Calculated properties

rutile germanium oxide in P4_2/mnm, tetragonal, W dopant on a Ge site, charge state +2, free-carrier scattering neglected, defect concentration 1 × 10²⁰ cm⁻³ by HSE06 (partly with r2SCAN force constants) + T-matrix and Boltzmann transport (remark: the same calculation in r2SCAN missed its lab check on dopants that give free carriers; the defect's scattering is probably a little low) -> avg. phonon-defect relaxation rate 1/τ_def (f = 1.5 THz) 23 ns⁻¹, avg. phonon-defect relaxation rate 1/τ_def (f = 2 THz) 13 ns⁻¹, avg. phonon-defect relaxation rate 1/τ_def (f = 3 THz) 37 ns⁻¹, avg. phonon-defect relaxation rate 1/τ_def (f = 4 THz) 140 ns⁻¹, avg. phonon-defect relaxation rate 1/τ_def (f = 6 THz) 91 ns⁻¹, avg. phonon-defect relaxation rate 1/τ_def (f = 8 THz) 86 ns⁻¹
bixbyite indium sesquioxide, Si dopant on an O site, q = +4, Si relaxed into a vacancy–Si_i-like complex, phonon–electron scattering omitted, n_def = 1 × 10^20 cm^-3 by HSE06 (partly with r2SCAN force constants) + T-matrix and Boltzmann transport (remark: the same calculation in r2SCAN missed its lab check on dopants that give free carriers) -> κ_L (300 K, defect mass perturbation only) 12.7 W m⁻¹ K⁻¹
(101) surface of α-cristobalite SiO2 with 4.9 Q³ silanols/nm², band of the Hf-O stretch of O bonded to Hf and O (mixed with the bend of OH bonded to Hf and Si; 2 modes per cell) at the reacting site after the step O-HfCl3* + H2O2 → O-HfCl2(OOH)* + HCl (earlier: HfCl4 binds at O-H and loses Cl as HCl), cell area 1.6 nm² by rev-vdW-DF2 (remark: such values missed their lab check in r2SCAN+rVV10; the product may have lower forms; less sure, as it couples to atoms that were held) -> harmonic freq. (intensity-weighted avg.) 513 cm^-1
transition state of the gas-phase insertion MoCp2Cl2 + SiH2 → Mo(SiH2Cl)Cp2Cl, S = 0 pathway by ωB97X-D3(BJ) (remark: spin-contaminated) -> imaginary frequency magnitude 1703 cm^-1, q_Hirshfeld (first reactant fragment) 0.25 e, magnitude of the net spin population on the first reactant's atoms 0.27
anatase-phase TiO2 (space group I41/amd) with 3.12% of the Ti atoms replaced by W (9.1×10²⁰ cm⁻³), neutral dopants in a periodic supercell, undoped r2SCAN lattice parameters, without SOC by TASK on r2SCAN geometries (remark: not checked against measurements; the Fermi level is uncertain) -> height of the Fermi level above the conduction band bottom 0.440 eV
sapphire (aluminium oxide), C dopant on an O site adjacent to a La dopant on an Al site, charge -1, spin 1/2, about C1 symmetry, nucleus: Al with 5 O at 1.84 to 2.07 Å and 1 C at 1.91 Å, 1.91 Å from the atom with the most spin by PBEsol on HSE06 geometries -> ²⁷Al quadrupolar coupling constant -13.5 MHz, local spin population from Voronoi analysis 0.011 electrons
hydrolysis of the Ge–Si bond in the SiGe cluster model Ge(SiH3)(OH)2-SiH3 by H2O in aqueous solution, model with 2 extra explicit waters, reacting directly in pure water without forming an adduct by PBE0-D3(BJ)/SMD//B3LYP-D4 (remark: this method missed its lab check; in ωB97M-V/SMD it lies below a neighboring minimum, so is no barrier from that side) -> free energy at 25 °C of the second activated complex (2 hydrogen transfers) relative to the sum of the individual reactant free energies 143.9 kJ mol⁻¹
O vacancy with added H near the amorphous HfO2/amorphous Al2O3 interface, a-Al2O3 side of interface 1, d = 0.9 Å by r2SCAN (remark: one site in one model; includes a wider rearrangement of the stack; not checked against measurements) -> binding energy relative to interstitial H 4.6 Å into amorphous Al2O3, bound positive, Fermi level at the amorphous HfO2 conduction band edge 0.37 eV
a-HfO2 carrying 6.7 OH nm⁻², 3.3 nm⁻² of which were then replaced by F, recoil ejection of HfF2 from the surface, HfF2 (bridging ligands included) given a 13.9 eV kick normal to and out of the surface, 4 Hf-O and 1 F-Hf bonds to the surface, Hf lying 1.91 Å below the top atom, 1.19 nm² lateral cell, 0 K, one MD run, desorbing fragment = kicked atoms with retained ligands, minus any fragments that broke loose by r2SCAN molecular dynamics (remark: may be off, as the trajectory didn't conserve energy well; a learned potential made the glass) -> maximum force holding the departing fragment back 6.36 eV/Å, upward displacement of the departing fragment at the peak retarding force 0.93 angstrom
Si(100)-(2×1), with one H on each dimer atom, band of the C-C stretch of CH3 bonded to C (the 3rd highest in wavenumber of 3 such; 2 modes per cell) at the reacting site after the step Si-H* + Mo(NtBu)2(NMe2)2 → Si-Mo(NtBu)2(NMe2)* + HNMe2, 1.2 nm² cell by r2SCAN+rVV10 (remark: the product may have lower forms) -> bond length averaged over the stretching bonds 1.532 angstrom, Cartesian harmonic force constant k coupling the two atoms along their bond 16.0 eV/Å², band composition (share of the assigned motion) 77 %
cubic diamond (carbon), substitutional Ge adjacent to substitutional Mg, total spin moment of 1 μB in the -1 charge state and 0 μB in the -2 charge state by HISS (remark: it has rearranged away from the named sites; the pair isn't bound at some charges; this method missed its lab check) -> E(2−/1−) - E_VBM 5.33 eV, E_CBM - E(2−/1−) 0.69 eV
reaction Al(EtCp)Cl* → AlCl* + (EtCp)* on Al-terminated Ni2Al3(10-11) by rev-vdW-DF2 (remark: this method puts whole depositions too far uphill) -> reaction energy E_rxn, non-interacting separate adsorbates -0.68 eV
short-circuited Rh(111)/Hf0.5Zr0.5O2(111)/Rh(111) capacitor with the film in the ferroelectric Pca2_1 phase, 6 cation planes thick, ordered alloy, fcc Rh strained to fit the film, abrupt single-domain model, polarization counted from cubic fluorite, with 1/2 O added and 1/2 H added for each outermost cation at its top interface, polarized toward the top interface by PBEsol on r2SCAN+rVV10 geometries (remark: not checked against measurements) -> through-thickness electric field in the film (positive along P, negative against it) 2.5 MV/cm
fluorite calcium fluoride, La dopant on a Ca site, total spin moment of 0 μB in the +1 charge state and 1 μB in the 0 charge state by HSE06 (remark: from an extrapolated curve; such values missed their lab check) -> Franck–Condon relaxation energy in charge state 0 after a vertical transition from charge state +1 1.43 eV, mean number of phonons emitted (Huang–Rhys factor) on relaxing in charge state 0 from the charge +1 geometry 34
germanium (100)-(2×1) surface, dimer dangling bonds each saturated by one H, reaction Ge-H* + TiCl4 → Ge-Cl* + TiHCl3 (ligand's swap with surface hydrogen), 1.28 nm² surface cell by r2SCAN+rVV10 -> d_Ge-Cl (new bond, final state) 2.19 angstrom
amorphous Ta54Ti36N10, melt-quenched by r2SCAN on PBEsol geometries (remark: a learned potential made the glass) -> electronic density of states at the Fermi energy 0.87 states/(eV atom)
zinc blende SiGe, Ni dopant on a Si site, ordered alloy, ground-state structure in each charge state by r2SCAN (remark: the same atoms are lower as another defect; the spin is unsure; not checked against measurements) -> lowest principal value of the force dipole tensor at defect charge q = 0 (positive when it dilates the crystal) -6.4 eV, intermediate principal elastic dipole component, charge 0 (sign convention: positive = expansive) -0.3 eV, elastic dipole tensor, max. principal value (q = 0, > 0 for expansion) -0.3 eV
a 2-atom Pt cluster on β-Si3N4(10-10) with 4.5 NH2 and 4.5 NH per nm², lowest heaped or upright form by r2SCAN+rVV10 (remark: may include a change of the surface itself; an atom lies within the surface) -> minimum Pt-Pt interatomic distance in the cluster 2.34 angstrom, shortest distance to a surface N atom 2.13 angstrom, total Bader charge of the cluster -0.39 e, sum of the Hirshfeld spin moments of the cluster atoms 0.0 μ_B, metal–support adhesion energy of the whole cluster, with the free cluster held in its adsorbed shape (positive if bound) 2.78 eV
Pt_Ti substitutional defect in amorphous TiB2, unweighted average over sites by PBEsol on r2SCAN geometries (remark: not checked against measurements; a learned potential made the glass; some hops differ from the host atom's; sites were chosen for an easy hop of the host's atom) -> binding energy to a neighboring Ti vacancy (positive = attractive) 0.13 eV, excess activation energy of vacancy-mediated hopping over Ti's own (hop barrier difference less vacancy binding) -0.87 eV
Cu adatom on monolayer WS2, biaxial tensile strain ε = 3%, single-adatom limit by r2SCAN+rVV10 (remark: this method missed its lab check on metal adatoms) -> energy of adsorption from the free atom (negative for stable adsorption) -1.535 eV
zinc-blende GaAs in F-43m, Si on As's site next to Zn on Ga's site, charge -1, spin 1/2, about C3v symmetry, nucleus: As with 4 Ga at 2.45 to 2.48 Å, 3.95 Å from the atom with the most spin, mean of 3 alike by DD-PBE0 on HSE06 geometries -> local spin population from Voronoi analysis 0.041 electrons
uncovered (111) face of iridium, band of the rock of CH3 bonded to O (2 modes per cell) at the reacting site before the step OMe* + H* → MeOH (earlier: MeOH dissociates at a bond to H), cell area 1.0 nm² by PBEsol (remark: such values missed their lab check in r2SCAN+rVV10) -> harmonic freq. (intensity-weighted avg.) 1092 cm^-1
amorphous InZnO_x (In/Zn = 2/1), O atom (of a hydroxyl; neighbours In at 2.25 Å (which has 5 O), In at 2.29 Å (6 O), In at 2.32 Å (6 O); H at 0.971 Å; 0.97 Å from the defect) at interstitial H (charge +1; as a hydroxyl; nearest metals Zn at 2.4 Å, In at 2.6 Å, Zn at 2.8 Å, In at 2.9 Å and In at 2.9 Å) by LAK ΔSCF on r2SCAN geometries (remark: a learned potential made the glass; without the cell's charged background, about 0.2 eV higher per unit of positive charge) -> O 1s XPS binding energy shift vs. the mean over O atoms in the defect-free film 1.69 eV
amorphous InZnO_x (In/Zn = 1/5), O atom (neighbours Zn at 2.01 Å (which has 4 O), Zn at 2.02 Å (4 O), In at 2.07 Å (4 O), Zn at 2.13 Å (5 O); 2.55 Å from the defect) at an O vacancy (charge 0; the missing O was bonded to 3 In and 2 Zn; nearest metals In at 1.5 Å, Zn at 2.2 Å, Zn at 2.3 Å, In at 2.6 Å and In at 2.6 Å) by LAK with a full core hole on r2SCAN geometries (remark: such values missed their lab check; a learned potential made the glass) -> O K-edge NEXAFS onset shift referenced to the same atom without the defect -1.03 eV, change in oxygen K-edge X-ray absorption centroid energy from that of the same atom without the defect -0.38 eV
rock salt lead(II) selenide in Fm-3m, cubic, Cl interstitial, optimal growth conditions for doping, Cl at -1.52 eV on a chemical-potential scale where the pure element is 0 by r2SCAN+rVV10 with HSE06 band edges (remark: a lower state may be missing; not checked against measurements) -> defect formation energy ΔH_D,q (q = -1, E_F = E_V) 2.53 eV, formation energy with the Fermi level at midgap 2.17 eV
dinickel silicide (Ni2Si) in Pnma, orthorhombic, freestanding (100) thin film (t = 0.49 nm), 12 atomic layers, symmetric Ni termination, as-cut d_12 = 0.63 Å to the subsurface Ni layer, T = 300 K, I ∥ [001] by PBEsol on rescaled r2SCAN geometries (remark: not checked against measurements) -> width-normalised ballistic conductance for a chemical potential shift of -0.2 eV 4.68 G₀/nm
elementary step SiH4* → SiH3* + H* on the Si termination of TaSi2(10-12) at 6.5 nm⁻² I precoverage, surface cell area 1.53 nm² by rev-vdW-DF2 (remark: this method missed its lab check on clean surfaces' barriers; the barrier may be far too high, as the path may not begin at the reactant's lowest pose; the surface itself rearranges; the layer rearranges into a higher form than its reference, and a lower one may exist; the search may have missed a lower arrangement of the layer; getting through the layer probably has a higher barrier) -> TS energy vs. gas-phase reactant 0.88 eV
Ge(001)–Al2O3 interface, Ge atom (bonded to 1 N at 1.92 Å and 3 Ge at 2.43 to 2.54 Å; bonded to the added N; 1.9 Å into the Ge from the interface) at a Ge dangling bond (backed by three Ge) with N in place of the Ge (charge 0; 1.1 Å into the Ge from the interface) in a stack by r2SCAN ΔSCF on HSE06 geometries (remark: atoms' shifts narrowly missed their lab check; one small model of the interface) -> change in the same atom's Ge 2p binding energy on introducing the defect 0.49 eV
gaseous AlCl3(C2H4), name: trichloro(ethylene)aluminium by G0W0@ωB97X-D3(BJ)//ωB97X-D3(BJ) (remark: not checked against measurements) -> BE of occupied level 2 (levels counted from the highest, degeneracies grouped) 11.6 eV, BE of occupied level 3 (levels counted from the highest, degeneracies grouped) 11.9 eV, BE of occupied level 4 (levels counted from the highest, degeneracies grouped) 12.2 eV, BE of occupied level 5 (levels counted from the highest, degeneracies grouped) 13.4 eV, BE of occupied level 6 (levels counted from the highest, degeneracies grouped) 14.7 eV, BE of occupied level 7 (levels counted from the highest, degeneracies grouped) 15.5 eV
gaseous CFClBr, name: bromochlorofluoromethyl radical by binary-encounter-Bethe (BEB) theory on G0W0 levels//ωB97X-D3(BJ) (remark: not checked against measurements) -> total EI cross section (70 eV) 9.97 Å², total EI cross section (100 eV) 9.77 Å², total EI cross section (200 eV) 7.83 Å², total EI cross section (500 eV) 4.64 Å², total EI cross section (1000 eV) 2.82 Å²
amorphous InGaZnO4 with 6.9 OH/nm², band of the Ga-O stretch of OH bonded to Ga (the higher in wavenumber of 2 such; one mode per cell) at the reacting site before the step O-H* + O-AlCl2* → (O)2AlCl* + HCl (earlier: AlCl3 monomer binds at O-H and loses Cl as HCl), cell area 1.2 nm² by rev-vdW-DF2 (remark: such values missed their lab check in r2SCAN+rVV10; one small patch, and a learned potential made the glass; other bonds also changed, which the equation doesn't show) -> harmonic vibrational frequency 643 cm^-1
monoclinic zirconium oxide in P2_1/c, monoclinic, As dopant on an O site, at the O site with 3 Zr neighbors (average distance 2.09 Å), spin moment 1 μB in the +6 charge state and 0 μB in the +5 charge state, with the +5 charge state in a metastable structure by HSE06 (remark: it has rearranged away from the named sites; one charge is never the lowest (negative U); an unsure charge correction; such values missed their lab check) -> emission FWHM at 0 K for electron capture in charge state +6 0.57 eV